Calculated properties

According to HSE06 hybrid DFT, the Sr–F complex (SrZr–FO) in m-ZrO2 (charge 0, spin 1/2, on the O site with 3 Zr at a mean 2.09 Å, about C1 symmetry, nucleus: Sr with 1 F at 2.30 Å and 6 O at 2.32 to 2.48 Å, part of the defect, 2.38 Å from the atom with the most spin) (remark: this charge is never the stable one) has a quadrupole coupling eQVzz/h of ⁸⁷Sr of -66.0 MHz, a field-gradient asymmetry η of 0.86, a net spin on the atom (in its Voronoi cell) of 0.017 electrons, a net s spin on the atom (in its PAW sphere) of 0.007 electrons, a net p spin on the atom (in its PAW sphere) of 0.010 electrons and a net d spin on the atom (in its PAW sphere) of 0.010 electrons.
According to DD-PBE0 on HSE06 geometries, the H–Sr complex (H(i)–Sr(Hf)) in monoclinic HfO2 (charge 0, spin 1/2, about C1 symmetry, nucleus: Sr with 7 O at 2.30 to 2.49 Å and 1 H at 2.75 Å, part of the defect, 2.36 Å from the atom with the most spin) (remark: this charge is never the stable one; the sign means little, as η is near 1) has a quadrupole coupling eQVzz/h of ⁸⁷Sr of -78.6 MHz.
According to HSE06 hybrid DFT, the Sr–F complex (SrLa–FO) in A-type La2O3 (charge +1, spin 1/2, on the O site with 6 La at a mean 2.73 Å, about C1 symmetry, nucleus: Sr with 6 O at 2.38 to 2.83 Å and 1 F at 2.82 Å, part of the defect, 2.83 Å from the atom with the most spin) (remark: a lower, rearranged state exists) has a quadrupole coupling eQVzz/h of ⁸⁷Sr of 54.1 MHz, a field-gradient asymmetry η of 0.19, a net spin on the atom (in its Voronoi cell) of 0.000 electrons, a net s spin on the atom (in its PAW sphere) of -0.003 electrons, a net p spin on the atom (in its PAW sphere) of 0.001 electrons and a net d spin on the atom (in its PAW sphere) of -0.001 electrons.
According to DD-PBE0 on HSE06 geometries, a substitutional Rh impurity at the Ti site (RhTi) in antiferrodistortive SrTiO3 (charge 0, spin 1/2, about C1 symmetry, nucleus: Sr with 12 O at 2.64 to 2.88 Å, 3.36 Å from the atom with the most spin) (remark: some of the distortion may be the host's own) has a quadrupole coupling eQVzz/h of ⁸⁷Sr of -5.42 MHz and a net spin on the atom (in its Voronoi cell) of 0.001 electrons.